With PET-OMat-S+D3(BJ) (machine-learned potential), we obtain for zinc-blende BN (+0.75% [110]/[001] shear strain) a lattice thermal conductivity at room temperature, averaged over x, y and z of 794.6 W/(m·K) and a directionally averaged lattice thermal conductivity at room temperature without isotope scattering of 1643 W/(m·K). Experiment gives unstrained BN (zincblende, F-43m) a thermal conductivity of 7.4 W/(cm K), or 740 W/(m K).
With DFT (r2SCAN), we obtain for Nb2Ni in No. 140 an a-axis length of 6.204 Å, a c-axis length of 4.857 Å, a mass per unit volume of 8.689 g/cm^3, a mean nearest-neighbour distance of 2.565 Å, a shortest Ni–neighbor distance in the first coordination shell of 2.428 Å and a maximum first-shell bond length around nickel of 2.633 Å.